Crystal; Space group; System; Functional; Remark; Result
wurtzite ZnO; P63mc; S on O's site next to a vacancy of Zn, charge +1, spin 1/2, about C1 symmetry, nucleus: S with 1 O at 1.63 Å and 2 Zn at 2.42 to 2.69 Å, part of the defect and with the most spin; HSE; -; "quadrupole coupling constant (QCC) eQV_zz/h for sulfur-33 45.3 MHz; asymmetry parameter η 0.75; Voronoi atomic spin population ρ 0.465 electrons; s-projected spin magnetization within the atom's PAW sphere 0.026 electrons; net p-electron spin within the atom's projector augmented-wave sphere 0.300 electrons; atomic d spin population ρ_d (PAW sphere) 0.004 electrons"
monoclinic HfO₂; -; complex of a vacancy on the oxygen sublattice and a substitutional sulfur impurity at the oxygen site, charge -1, spin 1/2, on the O site with 3 Hf at a mean 2.08 Å and the O site with 3 Hf at a mean 2.08 Å, about C1 symmetry, nucleus: S with 4 Hf at 2.37 to 3.03 Å and 1 O at 2.72 Å, part of the defect, 2.37 Å from the atom with the most spin; r²SCAN on HSE06 geometries; this charge is never the stable one; "quadrupole coupling constant (QCC) eQV_zz/h for sulfur-33 -5.94 MHz; Voronoi atomic spin population ρ 0.037 electrons"
wurtzite AlN; P63mc; S on N's site next to S on N's site, charge -1, spin 1/2, about Cs symmetry, nucleus: S with 4 Al at 2.21 to 2.37 Å, part of the defect, 3.35 Å from the atom with the most spin; PBEsol on HSE06 geometries; -; "quadrupole coupling constant (QCC) eQV_zz/h for sulfur-33 2.85 MHz; Voronoi atomic spin population ρ 0.001 electrons"